LDA run on GaAl₆BN₈ (space group F4̄3m), neutral Ga self-interstitial (Gaᵢ), 32-atom cell, μi = μi(pure element) (remark: doubtful: it includes the strain energy of another functional's geometry) finished: formation enthalpy = 4.88 eV
HSE run on Ba₂GaBi₅ (space group I4mm), Sn on the Bi site (Sn_{Bi}) (12-fold site), site fraction 1/20 (remark: doubtful) finished: average DOS within approximately ±0.4 eV of the Fermi level = 0.397 states/eV per atom
PBEsol+D3(BJ) run on SrCaAg (space group I4mm), (100) surface plane, film 9.5 angstroms in thickness finished: average DOS within approximately ±0.2 eV of the Fermi level = 0.811 states/eV per atom
TPSS run on GeSi₈C (space group R3m), Ga on the Si site (Ga_{Si}) (site 1 of 8), site fraction 1/32 (remark: doubtful: it includes the strain energy of another functional's geometry) finished: substitution energy = 0.67 eV
GGA-PBEsol run on SrCu₂Sn (space group R3̄m), (112̄0) surface plane, film 4.4 angstroms in thickness finished: average DOS within approximately ±0.2 eV of the Fermi level = 0.270 states/eV per atom
HSE run on GaAlS₃ (space group Pnma), (010) surface plane, film 7.1 angstroms in thickness finished: computed Eg^dir = 3.824 eV
GGA-PBEsol run on Co₅Pt₂Pd (space group Pmm2), Ag on the Pt site (Ag_{Pt}) (next to 6 Co, 4 Pd and 2 Pt), site fraction 1/8 finished: average DOS within approximately ±0.4 eV of the Fermi level = 1.123 states/eV per atom, spin polarization around the Fermi energy = -55.53 %, total magnetization of the cell = 38.47 Bohr magnetons, maximum local spin moment = 1.813 Bohr magnetons
GGA-PBEsol run on NiAu8 (space group I4/mmm), (001) surface, 6.0 Å film (remark: doubtful) finished: work function φ = 5.22 eV
HSE03 run on ScZr₂Fe (space group Pnma) finished: computed Eg = 0.00 eV
vdW-DF run on In₂Al (space group Fddd), (010) surface plane, film 7.2 angstroms in thickness finished: work function φ = 3.87 eV
GGA-PBEsol run on MgScHf (space group P4/nmm) (remark: without LO-TO splitting) finished: ω_max(Γ) = 250 cm⁻¹
PET-MAD-S 1.6 (machine-learned potential) run on ScIrGa₂ (space group Cmcm) finished: bulk elastic modulus = 120 GPa
TM run on Au₆AgSn (space group P6̄m2) finished: average DOS within approximately ±0.4 eV of the Fermi level = 0.286 states/eV per atom
GGA-PBEsol run on Ta₂Mo₄BC₃ (space group Amm2) finished: average DOS within approximately ±0.4 eV of the Fermi level = 0.535 states/eV per atom, GH = 84.62 GPa, Hill-averaged Young's modulus = 232.6 GPa, max. Γ phonon freq. (computed cell) = 584.0 cm⁻¹, isotropic Poisson ratio (VRH) = 0.374, longitudinal wave velocity of the polycrystalline aggregate = 6.018 km s⁻¹
optB88-vdW run on Zr₂PdAu (space group P4/mmm), Cu on the Au site (Cu_{Au}), site fraction 1/8 finished: average DOS within approximately ±0.4 eV of the Fermi level = 0.997 states/eV per atom
HSE run on Mn₄FeGe₃ (space group P3̄1m) finished: average DOS within approximately ±0.4 eV of the Fermi level = 0.292 states/eV per atom, spin polarization around the Fermi energy = -21.43 %, maximum local spin moment = 3.804 Bohr magnetons
HSE06+D3(BJ) run on In₈Te₄Se₃S (space group Pm) finished: computed largest eigenvalue gap in the neighborhood of the Fermi level = 0.956 eV, computed energy gap between occupied and unoccupied states = 0.956 eV
OFR2 run on ZnCd₅S₂SeTe₃ (space group Cm) finished: V/N = 28.8 A^3/atom
BEEF-vdW run on NbCuAl₂ (space group P4/mmm) finished: average DOS within approximately ±0.4 eV of the Fermi level = 0.287 states/eV per atom
optB86b-vdW run on Ta₃Os (space group P4/mmm) finished: average DOS within approximately ±0.4 eV of the Fermi level = 0.494 states/eV per atom
rev-vdW-DF2 run on SbNSe (space group P2₁/c) finished: mean separation ⟨d⟩ between selenium and its 2 closest neighbors = 2.643 angstrom
r²SCAN run on Ca₃Mg₄ (space group P6₃/m), (0001) surface plane, film 8.2 angstroms in thickness finished: work function φ = 3.32 eV
GGA-PBEsol run on BeGeN₂, thin (110)-oriented layer, ≈7-Å-thick layer, indices in the ordered crystal's lattice basis finished: a-axis length = 5.904 angstrom, unit-cell edge length b = 8.432 angstrom, mean nearest-neighbour distance = 1.726 angstrom, distance between the outermost atomic planes = 5.960 angstrom
r2SCAN+D3(BJ) run on Ti₃VTe₈ (space group R3̄m) finished: formation energy from the elements = -0.71 eV per atom
HSE run on NiAs-type magnesium telluride (space group P6₃/mmc), (112̄0) surface plane, film 6.3 angstroms in thickness finished: EA = 4.25 eV
r²SCAN run on LaY₂Ir₇Cu₂ (space group C2/m), Sc on the Y site (Sc_{Y}), site fraction 1/6 finished: average DOS within approximately ±0.4 eV of the Fermi level = 0.679 states/eV per atom
HSEsol run on CaRh₃O₄ (space group Pm3̄n), F on the O site (F_{O}), site fraction 1/16 finished: average DOS within approximately ±0.4 eV of the Fermi level = 0.368 states/eV per atom
HSE run on Tl₂BiAsTe₄ (space group P2/m), Sn on the As site (Sn_{As}), site fraction 1/4 finished: computed largest eigenvalue gap in the neighborhood of the Fermi level = 0.400 eV, computed energy gap between occupied and unoccupied states = 0.000 eV
r²SCAN run on CeRuSn (space group C2/m), (010) surface, 9.5 Å film finished: average DOS within approximately ±0.2 eV of the Fermi level = 0.972 states/eV per atom
PET-MAD-S 1.6 (machine-learned potential) run on Sc₅CuS₈ (space group F4̄3m) finished: formation energy from the elements = -2.00 eV per atom
HSE run on Y₃Ir₂In₄ (space group P6̄), Au on the Ir site (Au_{Ir}) (next to 3 In and 6 Y), doped with 25% gold finished: average DOS within approximately ±0.4 eV of the Fermi level = 0.394 states/eV per atom
AM05 run on Rh₇Ge (space group Pmm2) finished: average DOS within approximately ±0.4 eV of the Fermi level = 1.317 states/eV per atom